Computed values

Q: What does PBEsol give for cubic Ni2CuZn in Fm-3m?
A: The average Fermi velocity is 5.954 10⁵ m/s.

Task: estimate the PBE result for tetragonal NiCu2 in I4/mmm.
Answer: average Fermi velocity 4.718 10⁵ m/s

Q: What does r2SCAN give for Ti2SeS in Imm2 (remark: doubtful)?
A: The average Fermi velocity is 2.612 10⁵ m/s.

Q: What does PBE+D3(BJ) give for hexagonal BaAu2 in P6/mmm?
A: The average Fermi velocity is 6.890 10⁵ m/s.

Q: What does PBEsol+D3(BJ) give for InGaNSb in R3m (remark: doubtful)?
A: The average Fermi velocity is 4.089 10⁵ m/s.

Q: What does PBE give for tetragonal Zr2Au in I4/mmm?
A: The average Fermi velocity is 4.177 10⁵ m/s.

Q: What does PBEsol give for Ni3Si in Pm-3m?
A: The average Fermi velocity is 1.661 10⁵ m/s.

Task: estimate the optB88-vdW result for hexagonal NiCu in P-6m2.
Answer: average Fermi velocity 3.657 10⁵ m/s

Task: estimate the LDA result for delafossite PdCoO2 in R-3m.
Answer: average Fermi velocity 5.188 10⁵ m/s

Q: What does rev-vdW-DF2 give for tetragonal CuSnO2 in P4mm (remark: doubtful)?
A: The average Fermi velocity is 3.658 10⁵ m/s.

Q: What does LDA give for hcp Rh in P63/mmc (remark: doubtful)?
A: The average Fermi velocity is 3.714 10⁵ m/s.

Task: estimate the PBEsol result for cubic Au3Cu in Pm-3m (remark: doubtful).
Answer: average Fermi velocity 8.190 10⁵ m/s